Simulation summary

near-interface Si dangling bond (three N neighbours) with an extra H, Si₃N₄ on polar-face GaN, N-face (0001̄) GaN/a-Si₃N₄ interface 2, 1.0 Å into the Si₃N₄ by r²SCAN (remark: one site in one model; a lower structure may be missing; not checked against measurements) -> binding energy (positive if bound) relative to interstitial H 1.8 Å into the amorphous Si3N4 (Fermi level at the CBM of GaN) 1.10 eV
bare β-Ga2O3(010), surface Ga atom (bonded to 3 O, and to Mo of the adsorbate; level with the adsorbate-free surface's top heavy atom) beside intact adsorbed Mo(CO)6, coverage 0.73 per nm² by PBEsol ΔSCF on r²SCAN+rVV10 geometries (remark: its lab check passed, but had no case like this; the surface is metastable, as it has a lower form; its calibration, in a metal, may not carry over) -> core-level Ga 2p3/2 binding energy (from the vacuum level of the adsorbate-free surface, calibrated to one measured line) 1123.67 eV
Mo₅Si₃ film grown by thermal ALD from sequential MoF₆ and SiH₃N(CH₃)₂ exposures, in that order, on Si-terminated Mo₅Si₃(110), doses: 10 Pa for 2 s then 100 Pa for 10 s, with 5 s purges by a mean-field microkinetic model on optB88-vdW//rev-vdW-DF2 (worse than guessing on published processes) (remark: this model missed its lab check; some by-products' volatility is assumed; saturation is unsure, as dense layers rebuild the surface; self-limited growth, off the film's composition, with solid C favoured; the amount may depend on the film's assumed reach) -> net Mo growth per cycle (400 °C) 4.5 atoms/nm², net Si growth per cycle (400 °C) 8.9 atoms/nm²
OH⁻-induced Ge–Ge cleavage of Ge(GeH₃)(OH)₂-GeH₃ in water (cluster model for Ge), 1 extra explicit H2O, 1 M etchant, associative mechanism by ωB97M-V/SMD//B3LYP-D4 (remark: this method missed its lab check; the change with temperature is unreliable; with so few waters the barrier may be far off; ωB97M-V's barriers for Ge and SiGe are far above those from measured etch rates) -> Gibbs energy barrier at 80 °C (largest rise from the reactants or any minimum reached first) 58.2 kJ/mol, log10 of the Eyring rate per bond in s⁻¹ (80 °C, 1 mol/L of etchant) 4.3
ZnO (space group P6₃mc, #186), wurtzite, uniaxial tension along [21̄1̄3], all other stress components relaxed by r²SCAN -> transverse strain (along [01-10], at 1% tensile strain) -0.3 %, transverse strain (along [01-10], at 2.5% tensile strain) -0.8 %, transverse strain (along [01-10], at 5% tensile strain) -1.4 %, transverse strain (along [01-10], at 7.5% tensile strain) -2.0 %, transverse strain (along [01-10], at 10% tensile strain) -2.5 %, transverse strain (along [01-10], at 12.5% tensile strain) -2.9 %
amorphous Ga-Zn oxide (Ga:Zn = 1:2), O atom (bonded to 2 Ga and 1 Zn at 1.85 to 2.02 Å), defect-free, quenched sample 5 by LAK on r²SCAN geometries (remark: such values missed their lab check; a learned potential made the glass) -> quadrupole coupling C_Q of ¹⁷O -3.84 MHz
reaction Rh(MeCp)(chd)* → Rh(cyclo[CH2CHCHCHCHCH])(MeCp)* + H* on Rh(111) precovered with 7.6 CO per nm², 1.57 nm² cell, chd: 1,3-cyclohexadiene by optB88-vdW//rev-vdW-DF2 (remark: the same calculation in rev-vdW-DF2 missed its lab check on clean surfaces' barriers; the barrier may be too high, as the path starts above the reactants' lowest state) -> activation barrier from the adsorbed reactant 0.72 eV, energy of the transition state less that on the clean surface, both relative to the gas -0.79 eV
amorphous 3:2:1 indium-gallium-zinc oxide, O atom (bonded to 2 In and 2 Zn; 3.69 Å from the defect) at interstitial H (charge +1; as a hydroxyl; nearest metals Zn at 2.4 Å, In at 2.5 Å, Zn at 2.5 Å, Ga at 2.6 Å and Zn at 2.7 Å) by r²SCAN (remark: such values missed their lab check; a learned potential made the glass) -> quadrupole coupling C_Q of ¹⁷O 2.10 MHz, field-gradient asymmetry η 0.56